Crystal  Symmetry  System  Method  Remark  Result
pseudomorphic Mo on bare WC(0001), ending in W  -  -  RPBE  the same calculation in r2SCAN+rVV10 missed its lab check on wetting  formation energy per atom of monolayer 1 relative to the unstrained bulk metal (negative = wetting) 0.41 eV; layer-resolved formation energy per atom, ML 2, relative to unstrained bulk metal 0.03 eV; layer-resolved formation energy per atom, ML 3, relative to unstrained bulk metal 0.32 eV; Δγ = (EML/sub − E_sub − N E_bulk)/A 0.90 J/m²; binding energy per atom of the first monolayer relative to free atoms (positive = bound) 5.24 eV
bulk solid ZrF4  C2/c  etch reaction ZrF4(s) + 3 C2H6(g) → ZrF(C2H5)3(g) + 3 HF(g)  ωB97M-V//r²SCAN+rVV10  only r2SCAN+rVV10 has a lab check's verdict  energy change of the overall reaction per etched atom 10.14 eV
antipolar Pbca HfO2 (001) slab in vacuum (6 cation layers)  -  planes indexed in a 10.0 × 5.2 × 5.0 Å lattice, strained by +3% along both in-plane axes, bare surfaces  r²SCAN on r²SCAN+rVV10 geometries  not checked against measurements  surface formation energy (mean of both faces, relative to the equally strained crystal) 1.82 J/m²; total energy minus that of the strain-free bulk P21/c structure 646.1 meV per cation; energy of the equally strained parent crystal relative to the unstrained bulk monoclinic (P21/c) phase 123.6 meV per cation; vacuum-level difference ΔE_vac between the two sides (absolute value) 0.00 eV
wurtzite ZnO alloyed with Na and In at 4.17% and 4.17% of the cation sites, respectively  -  stress-free, Zn44Na2In2O48 SQS supercell, one configuration  r²SCAN+rVV10  not checked against measurements  piezoelectrically stiffened longitudinal sound velocity along the c axis 6.26 km/s
cyclo[C(CH)CHCHCHCH]* → cyclo[C(C)CHCHCHCH]* + H* on Rh(211)  -  -  rev-vdW-DF2  this method missed its lab check  ETS − EIS, with the adsorbed reactant as initial state 0.21 eV
isolated neutral Br–Os atom pair  -  lowest-lying state found, measured from the free-atom dissociation limit  scalar-relativistic r²SCAN  not checked against measurements  interatomic potential energy U(r) at r = 0.8 Å 550.9 eV; interatomic potential energy U(r) at r = 0.9 Å 339.9 eV; interatomic potential energy U(r) at r = 1 Å 212.4 eV
initially bare anatase TiO2(101), after replacing 0.9 O per nm² by S  -  reaction O(surface) + H2S(g) → S(surface) + H2O(g), 1.16 nm² cell  r²SCAN+rVV10  not checked against measurements  average reaction energy from zero to this coverage 0.22 eV
a-GaZnO (Ga:Zn = 1:1)  -  Zn atom (neighbours O at 1.92, 1.99 and 2.04 Å; nearest metal Ga at 2.54 Å; 1.7 Å from the defect) at an O vacancy holding one H (charge 0; as H on metal; the missing O was bonded to 1 Ga and 2 Zn; nearest metals Ga at 1.6 Å, Zn at 1.7 Å, Zn at 2.3 Å, Ga at 3.2 Å and Ga at 3.4 Å)  LAK on r²SCAN geometries  not checked against measurements; a learned potential made the glass; the isotropic part lacks core polarization; this form is never the stable one in HSE06  isotropic HFCC of ⁶⁷Zn 361 MHz; ⁶⁷Zn hyperfine coupling Axx (smallest-magnitude principal value) 346 MHz; ⁶⁷Zn hyperfine coupling Ayy (intermediate-magnitude principal value) 349 MHz; largest-magnitude ⁶⁷Zn A-tensor principal component 387 MHz